Si-Cl hydrolysis (aq., HF-assisted, SiH(SiH₃)₂-Cl cluster for post-halogen-etch Si), 3 extra explicit H2O, [etchant] = 1 M, associative pathway | PBE0-D3(BJ)/SMD//B3LYP-D4 (remark: this method missed its lab check) | Gibbs energy of the reactant complex relative to the separated reactants (25 °C) 33.0 kJ/mol | Gibbs energy of the intermediate relative to the separated reactants (adduct, 25 °C) 32.8 kJ/mol | Gibbs energy of the second transition state relative to the separated reactants (Si-Cl breaks and 3 H transfers, 25 °C) 31.0 kJ/mol | Gibbs energy of the product complex relative to the separated reactants (25 °C) 15.2 kJ/mol
N on O's site in amorphous In-Ga-Zn oxide (In:Ga:Zn = 2:3:1), at an O site originally bonded to Ga at 1.94 Å, Ga at 2.06 Å, In at 2.23 Å, In at 2.37 Å | HISS (remark: a learned potential made the glass; not checked against measurements, and a related check on crystals missed; one site in one model) | transition level below conduction band (+1/-1) 1.10 eV | transition level above valence band (+1/-1) 2.38 eV
amorphous InGaZnO₄ quenched at 270 K/ps, hydroxyl's O at interstitial H (charge -1; with two electrons trapped on metals) | HSE06 ΔSCF on r2SCAN geometries (remark: a learned potential made the glass; without the cell's charged background, about 0.2 eV higher per unit of positive charge; some sites may ionize in a larger cell; some sites aren't minima in HSE06; most sites include a lasting rearrangement of the glass; most sites are probably less stable than at charge +1) | core-level O 1s binding-energy shift (relative to its element's mean in the defect-free film, mean over the 3 sites where it's bonded to 1 In and 1 Ga) 1.70 eV | core-level O 1s binding-energy shift (relative to its element's mean in the defect-free film, mean over the 4 sites where it's bonded to 1 In, 1 Ga and 1 Zn) 1.55 eV | core-level O 1s binding-energy shift (relative to its element's mean in the defect-free film, mean over the 4 sites where it's bonded to 1 In and 2 Zn) 1.13 eV
beta-gallium(III) oxide, Mg-on-Ga substitution (Mg_Ga), at the Ga site with 6 O neighbors (average distance 2.00 Å), spin moment 2 μB in the +1 charge state and 1 μB in the 0 charge state, with the 0 charge state in a metastable structure | HISS + one-dimensional multiphonon theory with HSE06 coupling (remark: the carrier changes its orbital on the way; the host also self-traps holes; near or past the s-wave limit, so it only shows fast capture; such values missed their lab check badly, and real capture can be far faster) | direct multiphonon capture cross-section at 300 K (hole capture at charge 0) 6.2e-15 cm²
Sn on Se's site in free-standing monolayer 2H-WSe2 | dielectric-dependent range-separated hybrid r2SCAN (remark: a charge is only barely stable) | most stable charge with Fermi level in mid gap 0.00 e | highest stable charge 1 e | lowest stable charge -2 e
amorphous 2:1:1 indium-gallium-zinc oxide, In atom (bonded to 4 O; to 5 O without the defect; 2.66 Å from the defect) at an O vacancy (charge 0; the missing O was bonded to 4 In; nearest metals In at 1.9 Å, In at 2.2 Å, In at 2.6 Å, In at 2.7 Å and Zn at 3.2 Å) | HSE06 on r2SCAN geometries (remark: such values missed their lab check, which had only other elements; a learned potential made the glass) | quadrupole coupling C_Q of ¹¹⁵In -251 MHz
amorphous oxide of In and Zn in the atomic ratio 1:1, O atom (bonded to 3 In and 1 Zn; 3.94 Å from the defect) at an O vacancy (charge +2; the missing O was bonded to 2 In and 2 Zn; nearest metals Zn at 2.3 Å, In at 2.5 Å, In at 2.7 Å, Zn at 3.1 Å and Zn at 3.2 Å) | LAK on r2SCAN geometries (remark: such values missed their lab check; a learned potential made the glass) | quadrupole coupling C_Q of ¹⁷O 2.94 MHz
O-covered Mo(110) (0.50 ML, threefold sites, 2×1), C atom (bonded to 2 H and C, and to 2 Mo of the surface) of intact adsorbed C2H4, 0.89 nm⁻² coverage | PBEsol ΔSCF on r2SCAN+rVV10 geometries (remark: not checked against measurements; a bond of the surface opens) | core-level C 1s binding-energy shift (relative to C bonded to 2 H and C in gaseous C2H4, after adding the adsorbate-free surface's work function) -1.88 eV
the aqueous cleavage of the Ga-As bond of GaCl2(H2O)-AsH2 (a cluster model of GaAs) by HBr, 3 further explicit waters, etchant at 1 mol/L, its parts already together, a path on which the metal first binds the new group | ωB97M-V/SMD//B3LYP-D4 (remark: this method missed its lab check; the change with temperature is unreliable; the metal has fewer neighbors than in many solids, so may react far more easily than its film; the metal may hold too few waters; ωB97M-V's barriers on metals are below measured ones) | Gibbs energy barrier at 80 °C (largest rise from the reactants or any minimum reached first) 57.3 kJ/mol | log10 of the Eyring rate per bond in s⁻¹ (80 °C, 1 mol/L of preassociated etchant) 4.4
bulk ZnO (P63mc) in which titanium occupies 2.78% of the zinc positions (impurity density 1.2×10²¹ cm⁻³), neutral dopants on a regular lattice, r2SCAN cell of the dopant-free crystal, SOC off | HSE06 on r2SCAN geometries (remark: not checked against measurements) | share of the conduction band edge on Ti 0.8 % | spin splitting of the conduction band edge (minority minus majority) 0.099 eV
Si(100)-(2×1), with one OH and one H on each dimer, and every OH on the same side of the row, band of the Si-H stretch of SiH bonded to three Si (4 modes per cell), 1.2 nm² cell | GGA-PBEsol (remark: not checked against measurements; rough, from few k-points) | infrared intensity (per cell, summed over both in-plane directions) 77 km/mol
rutile SnO2 (P42/mnm), N migration by the vacancy mechanism, path: the lowest for long-range travel along one line, on O's site, paired with a vacancy of O, charge +1 | GGA-PBEsol (remark: a rival form or path lies close; not checked against measurements) | lowest principal value of the saddle's elastic dipole less the ground state's orientation average (positive if it expands the crystal) -9.4 eV | middle principal value of the saddle's elastic dipole less the ground state's orientation average (positive if it expands the crystal) 1.8 eV | highest principal value of the saddle's elastic dipole less the ground state's orientation average (positive if it expands the crystal) 4.7 eV